First-principles data

Formula  Space group  Method  Result
Fe2Te4Zn  I-42m  r2SCAN  mean atomic volume 29.8 Å³ per atom
AlF6Mo  Fm-3m  PBE  bulk modulus B_0 108 GPa